According to r2SCAN, CeHSe (space group No. 194) has a Vzz at the H nucleus of -0.38 ×10²¹ V/m², a hydrogen electric field gradient (EFG) asymmetry parameter of 0.00, a H quadrupolar coupling magnitude of 0.027 MHz, a frequency of the uppermost H NQR line of 0.020 MHz, a Vzz at the Se nucleus of 3.00 ×10²¹ V/m² and a selenium electric field gradient (EFG) asymmetry parameter of 0.12.

According to r2SCAN, AlPt5Sc4 (space group No. 123) has a Vzz at the Al nucleus of -0.56 ×10²¹ V/m², an aluminum electric field gradient (EFG) asymmetry parameter of 0.00, an Al quadrupolar coupling magnitude of 1.97 MHz and a frequency of the uppermost Al NQR line of 0.592 MHz.

According to r2SCAN, BNiRu2Zr (space group No. 123) has a Vzz at the B nucleus of 0.17 ×10²¹ V/m², a boron electric field gradient (EFG) asymmetry parameter of 0.00, a B quadrupolar coupling magnitude of 0.162 MHz and a frequency of the uppermost B NQR line of 0.081 MHz.

At the r2SCAN level, AgBiCdF6 (space group No. 174) shows a Vzz at the Ag nucleus of 8.85 ×10²¹ V/m², a silver electric field gradient (EFG) asymmetry parameter of 0.00, a Vzz at the Bi nucleus of -1.69 ×10²¹ V/m², a bismuth electric field gradient (EFG) asymmetry parameter of 0.00, a Bi quadrupolar coupling magnitude of 17.2 MHz and a frequency of the uppermost Bi NQR line of 2.87 MHz.

At the r2SCAN level, AlNi7 (space group No. 225) shows a Vzz at the Al nucleus of 0.00 ×10²¹ V/m².

According to r2SCAN, YScPd2 (space group P4/mmm) has a Vzz at the Y nucleus of -3.15 ×10²¹ V/m², an yttrium electric field gradient (EFG) asymmetry parameter of 0.00, a Vzz at the Sc nucleus of 1.03 ×10²¹ V/m², a scandium electric field gradient (EFG) asymmetry parameter of 0.00, a Sc quadrupolar coupling magnitude of 5.47 MHz and a frequency of the uppermost Sc NQR line of 1.17 MHz.

At the r2SCAN+rVV10 level, I6In2RbTb (space group No. 146) shows a Vzz at the Rb nucleus of 1.99 ×10²¹ V/m², a rubidium electric field gradient (EFG) asymmetry parameter of 0.00, a Rb quadrupolar coupling magnitude of 6.44 MHz and a frequency of the uppermost Rb NQR line of 3.22 MHz.

According to r2SCAN, BaLaMg2Rh (space group No. 123) has a Vzz at the Rh nucleus of 20.4 ×10²¹ V/m² and a rhodium electric field gradient (EFG) asymmetry parameter of 0.00.

At the r2SCAN level, AlCOSc (space group No. 186) shows a Vzz at the Sc nucleus of 1.59 ×10²¹ V/m², a scandium electric field gradient (EFG) asymmetry parameter of 0.00, a Sc quadrupolar coupling magnitude of 8.44 MHz, a frequency of the uppermost Sc NQR line of 1.81 MHz, a Vzz at the Al nucleus of -0.016 ×10²¹ V/m² and an aluminum electric field gradient (EFG) asymmetry parameter of 0.00.

According to r2SCAN+U, H3Mn2Mo2NaO10 (space group No. 12) has a Vzz at the Na nucleus of 0.87 ×10²¹ V/m², a sodium electric field gradient (EFG) asymmetry parameter of 0.32, a Na quadrupolar coupling magnitude of 2.18 MHz, a frequency of the uppermost Na NQR line of 1.11 MHz, a Vzz at the Mn nucleus of -2.68 ×10²¹ V/m² and a manganese electric field gradient (EFG) asymmetry parameter of 0.62.

At the r2SCAN level, HO6PRbV (space group No. 61) shows a Vzz at the P nucleus of -3.40 ×10²¹ V/m² and a phosphorus electric field gradient (EFG) asymmetry parameter of 0.17.

According to r2SCAN, Bi2TaO5F (space group Pca21) has a Vzz at the Ta nucleus of 18.6 ×10²¹ V/m², a tantalum electric field gradient (EFG) asymmetry parameter of 0.24, a Ta quadrupolar coupling magnitude of 1427 MHz, a frequency of the uppermost Ta NQR line of 304 MHz, a Vzz at the F nucleus of 2.22 ×10²¹ V/m² and a fluorine electric field gradient (EFG) asymmetry parameter of 0.14.

According to r2SCAN, MgRuSi2 (space group No. 63) has a Vzz at the Mg nucleus of -2.76 ×10²¹ V/m², a magnesium electric field gradient (EFG) asymmetry parameter of 0.42, a Mg quadrupolar coupling magnitude of 13.3 MHz, a frequency of the uppermost Mg NQR line of 3.86 MHz, a Vzz at the Ru nucleus of 9.63 ×10²¹ V/m² and a ruthenium electric field gradient (EFG) asymmetry parameter of 0.09.

According to r2SCAN+U, H2Na3O6Pu (space group No. 43) has a Vzz at the H nucleus of 4.09 ×10²¹ V/m², a hydrogen electric field gradient (EFG) asymmetry parameter of 0.04, a H quadrupolar coupling magnitude of 0.283 MHz and a frequency of the uppermost H NQR line of 0.215 MHz.

At the r2SCAN level, Ir3O9Sr2 (space group No. 197) shows a Vzz at the Sr nucleus of 11.6 ×10²¹ V/m², a strontium electric field gradient (EFG) asymmetry parameter of 0.00, a Sr quadrupolar coupling magnitude of 85.3 MHz and a frequency of the uppermost Sr NQR line of 14.2 MHz.

According to r2SCAN, Al4Ga5Zn (space group No. 79) has a Vzz at the Zn nucleus of 0.84 ×10²¹ V/m², a zinc electric field gradient (EFG) asymmetry parameter of 0.00, a Zn quadrupolar coupling magnitude of 2.48 MHz, a frequency of the uppermost Zn NQR line of 0.743 MHz, a Vzz at the Al nucleus of -1.40 ×10²¹ V/m² and an aluminum electric field gradient (EFG) asymmetry parameter of 0.54.